Computed values

The (100) surface plane of Ti₂PtSi₂ (titanium platinum silicide) (space group P4/mbm) (9.3 Å film) was studied in r2SCAN meta-GGA, where its work function equals 3.95 eV.

Within HISS, a Mn₂AsSb(112̄0) slab (space group P6̄m2) (7.5 Å film) is found to have a work function of 4.73 eV.

The (112̄0) surface plane of Rh₃Co₄ intermetallic (space group R3m) (3.9 Å film) was studied in r2SCAN meta-GGA (remark: doubtful), where its work function equals 4.43 eV.

Within r2SCAN meta-GGA, the (112̄0) surface plane of Pt₃CuAl₆ intermetallic (space group P3m1) (6.3 Å film) is found to have a work function of 4.69 eV.

Within HSE06 hybrid DFT, the (010) surface plane of VHf₂NbC₄ (vanadium hafnium niobium carbide) (space group C2/m) (7.9 Å film) is found to have a work function of 3.53 eV.

Within DFT (PBEsol), a Cs₂OsCl₅Br(100) slab (space group I4mm) (14.6 Å film) is found to have a work function of 5.20 eV.

The (001) surface of CeSbTe (space group P4/nmm) (9.0 Å film) was studied in r2SCAN meta-GGA, where its work function equals 4.99 eV.

Within r2SCAN meta-GGA, the (001) surface of TaV2Si6 (space group C222) (19.2 Å film) is found to have a work function of 4.31 eV.

Within rVV10, a sheet of TiHfTaSe6 (space group Cm) (2 layers) is found to have a work function of 5.16 eV.

Within DFT-LDA, the (101) surface plane of Pt₄AgCu₅ intermetallic (space group P4/mmm) (5.4 Å film) is found to have a work function of 5.07 eV.

a Cu3Au-type Ni₃Sn(111) slab (4.2 Å film) was studied in r2SCAN meta-GGA, where its work function equals 4.69 eV.

A neutral Ta-on-Zr antisite in a sheet of Zr2TaSe6 (36-atom cell) was studied in mTASK, where its work function equals 4.77 eV.

A (010) film of MgIn3Sn2 (about 14 Å thick (on the ordered crystal's own axes), with Ge for the outermost Sn) was studied in r2SCAN meta-GGA, where its work function equals 4.10 eV.

The (111) surface of L12 YPd3 (space group Pm-3m) (9.4 Å film) was studied in HSE06 hybrid DFT, where its work function equals 3.93 eV.

Within DFT-LDA, the (101̄0) surface plane of Mg₃PtAl₃Ge₂ (magnesium platinum aluminum germanide) (space group P6̄2m) (11.7 Å film) (remark: doubtful) is found to have a work function of 4.04 eV.

Within DFT (PBEsol), the (001) surface plane of NbNiSi (niobium nickel silicide) (space group Pnma) (14.0 Å film) is found to have a work function of 4.17 eV.